compound & symmetry & method & remark & top optical phonon [cm⁻¹] \\
\hline
orthorhombic ScVGe$_{2}$ & No. 31 & PET-OMat-S (machine-learned potential) & without LO-TO splitting & 278 \\
monoclinic BiSb$_{3}$Te$_{6}$ & No. 6 & PET-OMat-S+D3(BJ) (machine-learned potential) & without LO-TO splitting & 159 \\
trigonal PtNiAl$_{3}$ & No. 156 & MACE-MPA-0 (machine-learned potential) & without LO-TO splitting & 356 \\
monoclinic BiSbSeTe$_{2}$ & No. 12 & PET-OMAD-S+D3(BJ) (machine-learned potential) & without LO-TO splitting & 165 \\
trigonal In$_{2}$CS & No. 156 & PET-MAD-S 1.6 (machine-learned potential) & without LO-TO splitting & 550 \\
VMoH & Cm & SevenNet-0 (machine-learned potential) & without LO-TO splitting & 1361 \\
monoclinic WMoSi$_{4}$ & No. 12 & DFT (PBE) & without LO-TO splitting & 432 \\
AuCuSnBi & P3m1 & PET-OMat-S (machine-learned potential) & without LO-TO splitting & 187 \\
CoAl2 & P2/m & MACE-MPA-0 (machine-learned potential) & without LO-TO splitting & 405 \\
monoclinic AuCu$_{3}$Sn$_{4}$ & No. 12 & DFT (PBEsol) & without LO-TO splitting & 225 \\
monoclinic Sb$_{4}$Se$_{3}$Te$_{3}$ & No. 6 & PET-OMAD-S+D3(BJ) (machine-learned potential) & without LO-TO splitting & 194 \\
rhombohedral BeZn$_{3}$S$_{3}$Se & No. 160 & DFT (PBEsol) & without LO-TO splitting & 591 \\
Ag2NiSn & Pmn21 & SevenNet-l3i5 (machine-learned potential) & without LO-TO splitting & 175 \\
orthorhombic disodium triselenide & No. 36 & DFT (PBEsol) & without LO-TO splitting & 234 \\
NaLiS2 & C2/m & DFT (PBEsol) & without LO-TO splitting & 471 \\
trigonal Si$_{3}$Ge$_{2}$Sn & No. 156 & MACE-MPA-0 (machine-learned potential) & without LO-TO splitting & 371 \\